ωB97X-D3(BJ) predicts that gaseous Rh(SiH2Cl)(EtCp)Cl(CO) has an electric dipole magnitude of 5.02 D. r2SCAN+rVV10//rev-vdW-DF2 predicts that the reaction HCHO* → CH2* + O* on Ru(0001) precovered with 0.6 p-cymene per nm² (1.59 nm² cell, cymene: p-cymene) (remark: the same calculation in rev-vdW-DF2 missed its lab check on clean surfaces' barriers; any barrier to entering the layer is left out) has a transition-state energy referenced to the vapor-phase reactant of -0.66 eV. HSE06 on r2SCAN geometries predicts that a Zn atom (bonded to 4 O; 3.48 Å from the defect) at an O vacancy (charge 0; the missing O was bonded to 1 In and 2 Zn; nearest metals Zn at 1.4 Å, Zn at 1.7 Å, In at 1.9 Å, Zn at 3.4 Å and Zn at 3.5 Å) in amorphous In-Zn-O with In:Zn = 1:1 (remark: such values missed their lab check; a learned potential made the glass) has a ⁶⁷Zn quadrupolar coupling constant C_Q of 21.8 MHz. rev-vdW-DF2 gives the reaction Mo(PhEt)2* → Mo(cyclo[C(CHCH3)CHCHCHCHCH])(PhEt)* + H* on Mo(321) precovered with 7.8 H per nm² (1.67 nm² cell, PhEt: ethylbenzene) (remark: this method missed its lab check on clean surfaces' barriers; an adsorbate's ring lies on the surface, and has nearly left its metal) an activation energy from the adsorbed reactant of 0.55 eV.